K2AgH3 in Cmce, orthorhombic / DFT-r2SCAN / heat of formation: -0.21 eV atom⁻¹
Mn2Co3Ga in Cmmm, orthorhombic / DFT-r2SCAN / heat of formation: -0.17 eV atom⁻¹
SrCa2HgF8 in Pmmm, orthorhombic / DFT-r2SCAN / heat of formation: -3.58 eV atom⁻¹
Rb3PrTb2S6 in C2/m, monoclinic / r2SCAN+rVV10 / heat of formation: -2.15 eV atom⁻¹
AgSbTe in C2/m, monoclinic / r2SCAN+rVV10 / heat of formation: -0.03 eV atom⁻¹
Cs2SrPbF6 in Fm-3m, cubic / DFT-r2SCAN / heat of formation: -3.18 eV atom⁻¹
YMgPd2In4 in Amm2, orthorhombic / DFT-r2SCAN / heat of formation: -0.59 eV atom⁻¹
CsLaTe2 in R-3m / r2SCAN+rVV10 / heat of formation: -1.76 eV atom⁻¹
C18H9Cl2F3N4O in P21, monoclinic / r2SCAN+rVV10 / heat of formation: -0.18 eV atom⁻¹
TlPb2CeBr8 in P2/m, monoclinic / r2SCAN+U / heat of formation: -1.41 eV atom⁻¹
Sr11In3Ga4 in Fm-3m, cubic / DFT-r2SCAN / heat of formation: -0.44 eV atom⁻¹
CrPt6Cu5 in Immm / DFT-r2SCAN / heat of formation: -0.23 eV atom⁻¹